Simulation summary

- gas-phase dissociative electron attachment e⁻ + Ta(NtBu)(OH)2 → Ta(OH)2 + NtBu⁻: PBE0-D3(BJ)//ωB97X-D3(BJ) (remark: not checked against measurements; a ground state's spin is unsure) thermochemical threshold energy at 0 K 5.53 eV
- a-HfO2 (6.7 OH/nm²), reaction [C4H10O3P]H* + MoCl5 → [C4H10O3P]MoCl4* + HCl at a full inhibitor layer of butylphosphonic acid (bound by BuPO3H2 + OH* → PC4H10O3* + H2O; 3.3 per nm²), in-plane cell area 1.19 nm²: r2SCAN+rVV10 (remark: an unconfirmed saddle; one patch of a glass that a learned potential made) reacting H-Cl distance at the transition state 1.46 Å, reacting Mo-O distance at the transition state 2.06 Å, reacting O-H distance at the transition state 1.33 Å, reacting Mo-Cl distance at the transition state 2.64 Å
- perovskite (SrTiO3)_4 containing 3 substitutional Ba at Sr positions, lowest arrangement found, (110) film clamped to the lattice of SrRuO3, space group Pmm2, pseudocubic axes a ≤ b: LDA (remark: not checked against measurements; for one orientation of the dopants; the cell is polar, so this may be a frozen ferroelectric's response; omits the quantum motion that keeps real SrTiO3 non-polar; includes local shifts around the defects) ionic polarization from formal charges 14.1 μC/cm²
- SiH4 adsorbed on freestanding graphene, associative (non-dissociative) adsorption at 0.77 nm⁻²: rev-vdW-DF2//r2SCAN+rVV10 (remark: not checked against measurements) adsorption energy (negative if bound) -0.21 eV
- gaseous AuCl2, name: gold dichloride: ωB97M-V//ωB97X-D3(BJ) (remark: not checked against measurements; a ground state's spin is unsure) adiabatic ionization energy 10.83 eV
- intermediate in the aqueous cleavage of the Si-N bond of Si(OPO(OH)2)(OH)2-NHSiH3 (a cluster model of nitride in phosphoric acid) by HF with H3O⁺, 3 further explicit waters, etchant at 1 mol/L, its parts already together, associative path; at this point: adduct: ωB97M-V/SMD//B3LYP-D4 Si-N Wiberg bond order (bond to the leaving group) 0.42, intrinsic atomic orbital charge on the central Si 1.91 e, intrinsic atomic orbital charge on the leaving N -0.94 e, Si-F Wiberg bond order (new bond) 0.54
- electron-impact cracking of Co(CO)2(NO)(NH3) gas to Co(CO)2(NO)⁺ + NH3 + 2e⁻: PBE0-D3(BJ)//ωB97X-D3(BJ) (remark: not checked against measurements) thermochemical threshold energy at 0 K 8.54 eV
- *AlCl2 + *CuCl → *AlCl3 + *Cu on Al-terminated θ-phase CuAl2(001): harmonic transition-state theory on rev-vdW-DF2 (remark: this method missed its lab check on barriers) log10 of the forward rate constant in s⁻¹ (200 °C, per site at unit coverages) 8.8, log10 of the forward rate constant in s⁻¹ (300 °C, per site at unit coverages) 9.5, log10 of the forward rate constant in s⁻¹ (400 °C, per site at unit coverages) 10.0